Calculated properties

| crystal | symmetry | functional | cell volume per atom [Å³ per atom] |
|---|---|---|---|
| Hf$_{6}$CN$_{5}$ | C2/m | r2SCAN | 12 |
| CdZn3Se2Te2 | Cmm2 | r2SCAN | 27 |